crystal & space group & system & theory & remark & result & expt. \\
\hline
ScInO3 & R3c & on the lattice of ScBiO3 & r²SCAN & - & computed energy band gap 2.63 eV & - \\
TiPbO$_{2}$Se & P4/mmm, no. 123 & - & PBE & - & lowest optical phonon frequency at Γ (imaginary shown as negative) -386.3 cm-1 & - \\
AlLaCaO$_{4}$ & I4mm, no. 107 & biaxially strained by +2% in the (110) plane & r²SCAN & - & computed energy band gap 3.39 eV & - \\
HfSnO4 & I41/a & - & PBEsol & - & computed min. direct gap 3.091 eV & - \\
M'-type TaYO$_{4}$ & - & - & PBE & - & electron band mass 1.87 m0 & - \\
ScBP$_{2}$ & P$\bar{3}$m1, no. 164 & uniaxial strain ε = -0.75% along [0001] & PBE+D3(BJ) & - & mean ε$_{trans}$ 0.153 % & - \\
ordered Sc$_{2}$OsIn$_{0.5}$Al$_{0.5}$ & Pmmm, no. 47 & - & PBE & - & computed energy band gap 0.00 eV & - \\
MoW$_{2}$NbSi$_{8}$ & P2/m, no. 10 & - & SCAN & doubtful: it includes the strain energy of another functional's geometry & formation energy -0.35 eV atom⁻¹ & - \\
C & Ia-3 & - & optB86b-vdW & - & computed min. direct gap 2.484 eV & C (diamond, Fd-3m): smallest direct gap = 7.0 eV (approximate, optical spectrum threshold) \\
AgNaCl2 & R-3m & on the lattice of AgCuCl2 & PBEsol & - & mean NN distance 2.610 Å; average nearest-neighbor distance at the 6-coordinate Na site 2.604 Å & - \\
Zn$_{2}$MgO$_{3}$ & P$\bar{3}$m1, no. 164 & external pressure of 12 GPa & PBE+D4 & - & static ε$_{r}$ 15.5 & - \\
Pt2AgCu3 & Pm & - & PBEsol & - & formation energy -0.06 eV atom⁻¹ & - \\
ordered Ta$_{0.5}$Nb$_{0.5}$N & C2/m, no. 12 & biaxially strained by +1.5% in the (001) plane & LDA & - & electronic DOS in a window of about ±0.2 eV centered on the Fermi energy 0.194 states/eV per atom & - \\
ordered Ge$_{0.75}$Si$_{0.25}$ & P3m1, no. 156 & - & rev-vdW-DF2 & without LO-TO splitting & ω$_{max}$(Γ) 382 cm-1 & - \\
AlB5As6 & P-62m & - & GFN1-xTB (tight binding) & - & cell volume per atom 17.4 Å³ per atom & - \\
WS$_{2}$ & - & free-standing 2D crystal & PBE & - & a 3.186 Å; mean NN distance 2.420 Å; geometric thickness (center to center of the outermost atoms) 3.146 Å & - \\
Sr2PtPd3As4 & Cm & -2.4% biaxial strain in the (001) plane & PBE & - & a 10.90 Å; b-axis lattice constant 4.368 Å; cell length c 9.213 Å; density ρ 8.135 g/cm3; mean NN distance 2.654 Å; d$_{min}$(Pt–first shell) 2.491 Å & - \\
NiCo$_{8}$Fe & P3m1, no. 156 & - & WC & - & magnetic moment 1.53 μB per atom & - \\
B2PN & - & sheet & PBEsol & - & harmonic mean of the directional hole effective masses 0.305 m0 & - \\
SnBiSbTe4 & - & sheet & PBE & - & computed energy band gap 0.66 eV & - \\
NbVS5 & Pmn21 & - & r²SCAN & doubtful: it relaxed to a cell whose proportions differ from the given one's by over 8% & formation energy -0.74 eV atom⁻¹ & - \\
Ta2Cr3CN4 & P3m1 & - & PBE & - & cell volume per atom 9.4 Å³ per atom & - \\
ordered Hf$_{0.25}$Zr$_{0.75}$O$_{2}$ & C222, no. 21 & - & LAK & - & electron band mass 0.67 m0 & - \\
GaCrSr$_{2}$O$_{5}$ & Ima2, no. 46 & - & PBE+U & - & a 15.18 Å; b-axis lattice constant 5.834 Å; cell length c 5.605 Å & - \\
ordered Ge$_{0.125}$Si$_{0.875}$C & R3m, no. 160 & biaxially strained by -0.8% in the (0001) plane & GFN1-xTB (tight binding) & - & electron band mass 0.57 m0 & - \\
ordered Ga$_{0.5}$Al$_{1.5}$O$_{3}$ & R3, no. 146 & biaxially strained by +1.5% in the (11$\bar{2}$0) plane & PBEsol & - & electron band mass 0.36 m0 & - \\
TaNiCa$_{3}$O$_{7}$ & I4mm, no. 107 & - & PBE+U & - & cell volume per atom 12.8 Å³ per atom & - \\
MoW$_{5}$N$_{6}$ & Imm2, no. 44 & (001)-plane biaxial strain: +4.5%, cell clamped out of plane & PET-OMAD-S (machine-learned potential) & - & strain-induced change in total energy 94.90 meV per atom; average in-plane normal stress (+ tensile, − compressive) 30.74 GPa & - \\
Ge$_{3}$Si$_{2}$C & Imm2, no. 44 & external pressure of 10 GPa & revTPSS & - & electronic DOS in a window of about ±0.2 eV centered on the Fermi energy 0.108 states/eV per atom & - \\
ordered Ge$_{0.25}$Si$_{0.75}$ & C2/m, no. 12 & +1.5% strain along the [100] axis, no transverse cell relaxation & GFN1-xTB (tight binding) & - & strain-induced change in total energy 2.339 meV per atom; σ (uniaxial, tension positive) 2.188 GPa & - \\
AlGa$_{2}$P$_{3}$ & P3m1, no. 156 & keeping the Ga$_{2}$AlAs$_{3}$ lattice & PBE & - & lowest optical phonon frequency at Γ (imaginary shown as negative) 77.74 cm-1 & - \\
VTi$_{2}$CN$_{2}$ & C2/m, no. 12 & ordered, space group C2/m & GFN1-xTB (tight binding) & - & aggregate shear-wave velocity V$_{S}$ 4.366 km/s; Debye temperature Θ$_{D}$ from the average sound velocity 705.3 K & - \\